HSE06 run on Te adatom on a freestanding 2H-WSe2 monolayer (remark: such sites, shapes and spins missed their lab check) finished: Te atom height h relative to the outer atomic plane of the sheet at charge 0 = 2.41 Å, Bader charge on Te (q = 0) = -0.11 e, total spin moment, charge state -1 = 1 μB, nearest-neighbor distance of the Te atom (to Se) in the -1 charge state = 2.90 Å, Te atom height h relative to the outer atomic plane of the sheet at charge -1 = 2.71 Å, Bader charge on Te (q = -1) = -0.50 e